Calculated properties

ωB97M-V//ωB97X-D3(BJ) predicts that the gas-phase dissociation MoCl4(OEt)⁻ → MoCl3(OEt)⁻ + Cl (remark: not checked against measurements; far from the other functionals) has a dissociation energy at 0 K of 3.55 eV.
ωB97M-V/SMD//B3LYP-D4 with no outer waters and a literature proton hydration energy gives the ionization of [Fe(NO3)(H2O)5]²⁺ in water to H⁺ and the conjugate base [Fe(NO3)(OH)(H2O)4]⁺ (ligand, in any protonation state: nitrate) (remark: this method missed its lab check; the method's mean absolute error on like measurements is 4.1 log units; a structure keeps a stray imaginary mode) a pKa at 25 °C of -5.6 and a standard Gibbs energy of reaction at 25 °C of -32.2 kJ/mol.
HISS gives O-vacancy defect in a-In-Ga-Zn-O of metal composition In:Ga:Zn = 2:1:3 (atomic) (EF = E_CBM, μ = ½E(O2)) (remark: a learned potential made the glass; not checked against measurements) a standard deviation over samples of the formation energy at the most stable site (charge +2) of 0.41 eV and a standard deviation over samples of the formation energy at the most stable site (charge 0) of 0.12 eV.
r2SCAN+rVV10 on rescaled r2SCAN geometries gives interstitial F diffusion in titanium disilicide (Cmcm) (remark: not checked against measurements) a migration barrier for diffusion within the (010) plane (without zero-point energy) of 0.43 eV and a migration barrier for diffusion within the (010) plane (with zero-point energy from r2SCAN) of 0.41 eV.
HSE06 hybrid DFT gives an O vacancy with added H near the interface of amorphous SiO2 on amorphous InGaZnO4 (model 2) (1.3 Å into the amorphous InGaZnO4 from interface 2) (remark: one site in one model; a lower structure may be missing; the passivant doesn't stay bonded at the defect; its depth differs with its charge; not checked against measurements) a binding energy (positive if bound) relative to interstitial H 5.0 Å into the amorphous InGaZnO4 (Fermi level at the VBM of amorphous InGaZnO4) of 0.86 eV and a binding energy (positive if bound) relative to interstitial H 5.0 Å into the amorphous InGaZnO4 (Fermi level at the CBM of amorphous InGaZnO4) of 0.86 eV.
r2SCAN meta-GGA gives an O atom (bonded to 3 In and 1 Zn at 1.98 to 2.25 Å) in low-density a-InGaZnO4 model with ρ = 5.53 g·cm⁻³ (melt-quench model no. 5, without defects) (remark: such values missed their lab check; a learned potential made the glass) a quadrupole coupling C_Q of ¹⁷O of 1.52 MHz and a field-gradient asymmetry η of 0.75.
r2SCAN meta-GGA predicts that a Si dangling bond (backed by three Si, a centre of the Pb family) near the interface of SiO2 on Si(001) (model 2) (1.1 Å into the Si from interface 1, total charge 0, reaction: Si• + H2 → Si-H + H) (remark: one path at one site in one model; the released atom ends up bonded, not free; the same calculation in HSE06 missed its lab check) has an energy of the initial state relative to the neutral dangling bond alone and H2 in the gas of 0.14 eV, an energy of the transition state relative to the neutral dangling bond alone and H2 in the gas of 0.97 eV and a reaction energy from separated reactants to separated products of 1.31 eV.
transition-state theory on optB88-vdW//r2SCAN+rVV10 predicts that the reaction O-[C3H9Si]* + MoO2Cl2 → O-MoO2Cl* + [C3H9Si]Cl at a full inhibitor layer of chlorotrimethylsilane (bound by SiMe3Cl + H* → SiC3H9* + HCl; 2.7 per nm²), less one molecule per cell, on amorphous Al2O3 with 7.2 OH per 100 Å² of surface (A = 1.11 nm², P = 10 Pa) (remark: not checked against measurements; one patch of a glass that a learned potential made; the slab has a lower form; with estimated vibrations) has a log10 of the net rate per site in s⁻¹, ignoring competing reactions (250 °C) of -3.7, a log10 of the net rate per site in s⁻¹, ignoring competing reactions (400 °C) of -3.3 and a log10 of the net rate per site in s⁻¹, ignoring competing reactions (550 °C) of -3.0.
RPBE gives Cl in place of Sc at the Al3Sc(111) / TaN(0001) (WC-type, Ta-terminated) coincidence interface (one solute atom per 0.87 nm², with TaN strained -1.6% and -1.6% to fit a 1:4 surface-cell match at 0° rotation) (remark: the same calculation in r2SCAN missed its lab check; an idealized interface, with no sites tried inside the TaN; the conductor would break within itself first) a Rice-Wang change in the work of separation per solute atom (negative if embrittling) (solute on the TaN fracture surface) of -2.83 eV.
r2SCAN+rVV10//rev-vdW-DF2 gives the elementary step MoO(NH3)* → MoO(NH2)* + H* on β-Mo2N(001) (Mo/N termination) (remark: the same calculation in rev-vdW-DF2 missed its lab check) an activation barrier from the adsorbed reactant of 0.44 eV.
transition-state theory on optB88-vdW//r2SCAN+rVV10 predicts that the reaction O-H* + Ru(dmbd)(CO)3 → O-Ru(CO)3(dmbd·H)* (Ru(dmbd)(CO)3 = tricarbonyl(2,3-dimethylbutadiene)ruthenium) at a full inhibitor layer of butylphosphonic acid (bound by BuPO3H2 + OH* → PC4H10O3* + H2O; 3.4 per nm²), less one molecule per cell, on amorphous SiO2 with 4.1 OH per 100 Å² of surface (A = 1.45 nm², P = 10 Pa) (remark: not checked against measurements; an unconfirmed saddle; one patch of a glass that a learned potential made; the slab has a lower form; with estimated vibrations) has a log10 of the rate constant of the reaction from the adsorbed state in s⁻¹ (250 °C) of -4.1.
r2SCAN+rVV10 predicts that the reaction N-H* + Hf(NEtMe)4 → N-Hf(NEtMe)3* + HNEtMe (Hf(NEtMe)4 = tetrakis(ethylmethylamido)hafnium) at a full inhibitor layer of acetic acid (bound by AcOH + NH2* → C2H3O2* + NH3; 4.3 per nm²), less one molecule per cell, on a-Si3N4 with 4.3 NH2/nm² and 4.3 NH/nm² (1.16 nm² supercell) (remark: not checked against measurements; its edge-sharing tetrahedra may be unusually reactive; one patch of a glass that a learned potential made; the slab has a lower form) has a transition-state energy (relative to the separated reactants) of 0.07 eV, a shift of the transition-state energy by the inhibitor (inhibited less uninhibited surface, each at its best site) of 0.84 eV, a reaction energy (from the separated reactants to the adsorbed products) of -0.15 eV and a reaction energy (from the separated reactants to the separated products) of 0.00 eV.
PBE0-D3(BJ) predicts that gaseous GeH2(NH2Me) has a Ge-H distance (centre to ligand) of 1.595 Å, a Ge-N distance (centre to ligand) of 2.149 Å, an intrinsic atomic orbital charge on the central Ge of -0.03 e and a Bader charge on the central Ge of 0.74 e.
r2SCAN meta-GGA predicts that copper at the coincidence interface joining Rh(111) to bcc Ta(110) (A = 0.75 nm² per solute, coincidence lattice of 6:5 surface meshes, azimuthal rotation 19.5°, Ta strained by -0.4% and -2.4%) (remark: this method missed its lab check; an idealized interface, with no sites tried inside the Ta; the host has moments that may be an artifact; the conductor would break within itself first) has a Rice-Wang change in the work of separation per solute atom (negative if embrittling) (solute on the Ta fracture surface) of -0.14 eV and a change in the work of separation per area (solute on the Ta fracture surface) of -0.03 J/m².
r2SCAN ΔSCF on r2SCAN+rVV10 geometries gives a Cl atom (bonded to Si, and to Ru of the surface; one of 2 alike) of intact adsorbed SiHCl3 on clean RuAl(110) slab (surface coverage 1.00 nm⁻²) (remark: its lab check passed, but had no case like this; at best metastable, as a reacted form is lower) a core-level Cl 2p3/2 binding energy (from the Fermi level, calibrated to one measured line) of 200.66 eV.
r2SCAN+rVV10 gives La-doped layered hexagonal Al0.67Sc0.33N (2.08% of cation sites, layers held flat) (relaxed lattice parameters and positions (zero stress), one Al31Sc16LaN48 SQS, no configurational averaging) an effective coordination number of N of 4.5 and a mean bond length of N of 2.021 Å.
RPBE//rev-vdW-DF2 predicts that CH2CO adsorbed on Pt(111) (remark: the same calculation in rev-vdW-DF2 missed its lab check on binding energies) has a harmonic free energy of adsorption at 10 Pa (200 °C) of 0.23 eV, a harmonic free energy of adsorption at 10 Pa (300 °C) of 0.50 eV and a harmonic free energy of adsorption at 10 Pa (400 °C) of 0.76 eV.
optB88-vdW//rev-vdW-DF2 predicts that the reaction SiI2CH2CHCH2* → CH2CHCH2* + SiI2* on Si-terminated IrSi(011) (axes b < a < c) (remark: not checked against measurements) has a reaction energy (each species adsorbed separately) of -0.28 eV.
ωB97X-D3(BJ) gives gaseous Sb(OMe)2⁺ (singlet, cation of: dimethoxoantimony) a zero-point energy of 2.299 eV.
transition-state theory on optB88-vdW//r2SCAN+rVV10 predicts that the reaction OH* + Hacac → acac* + H2O (Hacac = acetylacetone (enol)) on a-WO3 with 4.1 OH/nm² (W native oxide model) (A = 1.46 nm², P = 10 Pa) (remark: r2SCAN+rVV10 missed its lab check on sticking probabilities; one patch of a glass that a learned potential made; other bonds change too; with estimated vibrations) has a log10 of the net rate per site in s⁻¹, ignoring competing reactions (150 °C) of -4.9, a log10 of the net rate per site in s⁻¹, ignoring competing reactions (250 °C) of -4.3, a log10 of the net rate per site in s⁻¹, ignoring competing reactions (350 °C) of -3.8 and a log10 of the net rate per site in s⁻¹, ignoring competing reactions (450 °C) of -3.5.
r2SCAN meta-GGA gives substitutional Ti on the Mo site (Ti_{Mo}) in 2H-molybdenum(IV) sulfide (polytype 2H, measured unit-cell dimensions, charge q = -2) (remark: such values missed their lab check, which had only other elements) an initial-state S 2p binding-energy shift from the perfect crystal (mean over 6 atoms 2.4 Å from the defect's centre) of -1.34 eV, an initial-state Mo 3d binding-energy shift from the perfect crystal (mean over 6 atoms 3.2 Å from the defect's centre) of -0.96 eV and an initial-state S 2p binding-energy shift from the perfect crystal (mean over 3 atoms 4.0 Å from the defect's centre) of -0.77 eV.
DFT (PBEsol) predicts that the band of the Ge-H stretch of GeH bonded to three Ge (one mode per cell) at the reacting site before the step O-H* + Hf(NMe2)4 → O-Hf(NMe2)3* + HNMe2 on (OH + H)/Ge(100)-(2×1) with one pair on every dimer and all pairs oriented alike along the row (cell area 1.3 nm²) (remark: not checked against measurements; rough, from few k-points) has an infrared intensity (per cell, summed over both in-plane directions) of 36 km/mol.
r2SCAN meta-GGA gives an O atom (bonded to 1 In and 2 Ga; 3.41 Å from the defect) at interstitial H (charge -1; as a hydroxyl; nearest metals Ga at 2.6 Å, Ga at 2.6 Å, In at 2.8 Å, Ga at 3.1 Å and Ga at 3.1 Å) in amorphous InGaO_x (In/Ga = 1/5) (remark: not checked against measurements; a learned potential made the glass; metals trap two of the electrons, and in HSE06 such forms are almost never as stable as charge +1; without the cell's charged background, about 0.2 eV higher per unit of positive charge; with the core hole its sign may differ) an initial-state O 1s binding-energy shift (relative to its element's mean in the defect-free film) of -0.52 eV and an initial-state O 1s binding-energy shift (relative to the same atom without the defect) of -0.41 eV.
ωB97M-V//r2SCAN+rVV10 gives RuO4 adsorbed on hydroxylated anatase TiO2(001), with 4.7 terminal OH per nm² (coverage 0.78 per nm², intact) (remark: not checked against measurements; the real surface's reconstruction is left out) an adsorption energy (negative if bound) of -0.50 eV.